First-principles data

1. cubic RuAgGaAl (F-43m, cubic): GGA-PBEsol electronic density of states near the Fermi level (within about 0.2 eV) 0.486 states/eV per atom, Fermi-surface average of vF 6.236 10⁵ m/s, VRH shear modulus G 33.61 GPa, Hill Young's modulus EH 94.35 GPa, elastic stiffness coefficient c11 172.4 GPa, elastic stiffness coefficient c12 158.8 GPa
2. tetragonal Au2HgPbTe4 (I-42m, tetragonal): DFT-LDA electronic density of states near the Fermi level (within about 0.2 eV) 0.335 states/eV per atom
3. rhombohedral SrSi2 (R-3m, rhombohedral): HISS electronic density of states near the Fermi level (within about 0.2 eV) 0.123 states/eV per atom
4. tetragonal MgLuY (I4mm, tetragonal), on the lattice of MgLaY: r²SCAN (remark: doubtful: the average over energy may be far from the value at the Fermi level itself, and can even change the other way) electronic density of states near the Fermi level (within about 0.2 eV) 1.422 states/eV per atom, Fermi-surface average of vF 2.408 10⁵ m/s
5. orthorhombic TaNb (Cmmm, orthorhombic): GGA-PBEsol electronic density of states near the Fermi level (within about 0.2 eV) 1.407 states/eV per atom, Fermi-surface average of vF 5.392 10⁵ m/s, VRH shear modulus G 53.31 GPa, Hill Young's modulus EH 146.6 GPa, VRH Poisson's ratio 0.375, polycrystalline longitudinal elastic wave velocity vl 4.541 km s⁻¹
6. orthorhombic Ti4CN3 (Cmmm, orthorhombic): LDA+SOC electronic density of states near the Fermi level (within about 0.2 eV) 0.373 states/eV per atom
7. AgAl4Si (R-3m): DFT-LDA electronic density of states near the Fermi level (within about 0.2 eV) 0.287 states/eV per atom
8. orthorhombic Sc2Pd2Zn (Immm, orthorhombic): MS-PBEl electronic density of states near the Fermi level (within about 0.2 eV) 0.621 states/eV per atom
9. orthorhombic Sr2MnO3 (Immm, orthorhombic): r2SCAN+rVV10 electronic density of states near the Fermi level (within about 0.2 eV) 0.108 states/eV per atom, near-EF spin polarization 8.35 %, largest local magnetic moment (spin contribution) 3.170 μ_B
10. VCoGe (P63/mmc), -1.6% biaxial strain in the (0001) plane: AM05 (remark: doubtful: the average over energy may be far from the value at the Fermi level itself, and can even change the other way) electronic density of states near the Fermi level (within about 0.2 eV) 1.052 states/eV per atom
11. Co5Al4Ge (P4/mmm), +0.5% uniaxial strain along [001]: DFT-LDA electronic density of states near the Fermi level (within about 0.2 eV) 0.635 states/eV per atom, near-EF spin polarization 13.83 %, largest local magnetic moment (spin contribution) 0.429 μ_B
12. In3P2As (P-3m1), +1% uniaxial strain along [0001], other dimensions held: optB88-vdW electronic density of states near the Fermi level (within about 0.2 eV) 0.521 states/eV per atom
13. tetragonal WNi3Zn2 (P4/mmm, tetragonal): r²SCAN electronic density of states near the Fermi level (within about 0.2 eV) 0.514 states/eV per atom, unscreened plasma energy averaged over polarisation directions 5.317 eV, ab-plane unscreened plasma frequency 5.504 eV, Drude plasma frequency for light polarized along c 4.920 eV, bulk resistivity × MFP, directional mean 10.11 10⁻¹⁶ Ω m², in-plane ρλ product 9.312 10⁻¹⁶ Ω m²
14. hexagonal Au5Se (P-62m, hexagonal): r²SCAN electronic density of states near the Fermi level (within about 0.2 eV) 0.155 states/eV per atom, unscreened plasma energy averaged over polarisation directions 3.846 eV, ab-plane unscreened plasma frequency 2.914 eV, Drude plasma frequency for light polarized along c 5.234 eV, bulk resistivity × MFP, directional mean 27.84 10⁻¹⁶ Ω m², in-plane ρλ product 49.17 10⁻¹⁶ Ω m²
15. orthorhombic LaAgPdAu (Pmmm, orthorhombic), on the lattice of LaRhPdAu: DFT-LDA electronic density of states near the Fermi level (within about 0.2 eV) 0.719 states/eV per atom, Fermi-surface average of vF 3.956 10⁵ m/s
16. W2TaAl (P42/mmc): SCAN (remark: doubtful) electronic density of states near the Fermi level (within about 0.2 eV) 0.418 states/eV per atom
17. B4N2AsP (Pm), at 1.5 GPa: mTASK electronic density of states near the Fermi level (within about 0.2 eV) 0.011 states/eV per atom
18. TaPdGeSi (Pmn21): r²SCAN electronic density of states near the Fermi level (within about 0.2 eV) 0.520 states/eV per atom, VRH shear modulus G 49.07 GPa, Hill Young's modulus EH 133.2 GPa, VRH Poisson's ratio 0.357, polycrystalline longitudinal elastic wave velocity vl 4.689 km s⁻¹, transverse sound velocity vt of the polycrystalline aggregate 2.210 km s⁻¹
19. hexagonal LaSc3 (P-6m2, hexagonal): r²SCAN electronic density of states near the Fermi level (within about 0.2 eV) 1.574 states/eV per atom, Fermi-surface average of vF 2.180 10⁵ m/s, unscreened plasma energy averaged over polarisation directions 3.073 eV, ab-plane unscreened plasma frequency 3.105 eV, Drude plasma frequency for light polarized along c 3.007 eV, bulk resistivity × MFP, directional mean 14.99 10⁻¹⁶ Ω m²
20. tetragonal Cu4PtAl5 (P4/mmm, tetragonal), on the lattice of Ir4PtAl5: HSEsol electronic density of states near the Fermi level (within about 0.2 eV) 0.233 states/eV per atom
21. Ca3Mg (Pm-3m): WC electronic density of states near the Fermi level (within about 0.2 eV) 1.224 states/eV per atom, Fermi-surface average of vF 3.144 10⁵ m/s
22. CaCuIn2 (Cmcm), at 2 GPa: HISS electronic density of states near the Fermi level (within about 0.2 eV) 0.241 states/eV per atom
23. tetragonal ZrTi2Ru (P4mm, tetragonal): rev-vdW-DF2 electronic density of states near the Fermi level (within about 0.2 eV) 1.282 states/eV per atom, Fermi-surface average of vF 2.761 10⁵ m/s
24. VCrNi8 (P4/m), -1.2% biaxial strain in the (001) plane: GGA-PBEsol electronic density of states near the Fermi level (within about 0.2 eV) 1.317 states/eV per atom, strain-induced change in total energy 2.962 meV/atom, mean in-plane stress (negative in compression) -3.737 GPa
25. cubic SrBaAgBi (F-43m, cubic), on the lattice of SrCaAgBi: DFT-LDA (remark: doubtful) electronic density of states near the Fermi level (within about 0.2 eV) 0.087 states/eV per atom
26. tetragonal NaBaZr2O6 (P4/mmm, tetragonal): BEEF-vdW electronic density of states near the Fermi level (within about 0.2 eV) 0.600 states/eV per atom
27. Sr3AlO (Pm-3m): HSEsol electronic density of states near the Fermi level (within about 0.2 eV) 0.445 states/eV per atom
28. Al4NAs3 (Amm2): GGA-PBEsol (remark: doubtful: the average over energy may be far from the value at the Fermi level itself, and can even change the other way) electronic density of states near the Fermi level (within about 0.2 eV) 0.136 states/eV per atom
29. tetragonal BeHgPb2As4 (I-42m, tetragonal): MGGAC electronic density of states near the Fermi level (within about 0.2 eV) 0.048 states/eV per atom
30. orthorhombic MnFe (Cmmm, orthorhombic): LDA (VWN) (remark: doubtful: the run may have ended in a false, metastable or unconverged electronic or spin state) electronic density of states near the Fermi level (within about 0.2 eV) 1.627 states/eV per atom, largest local magnetic moment (spin contribution) 0.001 μ_B
31. tetragonal AgPt (P4/nmm, tetragonal): HSE electronic density of states near the Fermi level (within about 0.2 eV) 0.432 states/eV per atom, Fermi-surface average of vF 7.874 10⁵ m/s
32. orthorhombic Sr2CuO3 (Immm, orthorhombic), +2% biaxial strain in the (010) plane, other dimensions held: HSE electronic density of states near the Fermi level (within about 0.2 eV) 0.091 states/eV per atom, strain-induced change in total energy 8.194 meV/atom, mean in-plane stress (negative in compression) 4.301 GPa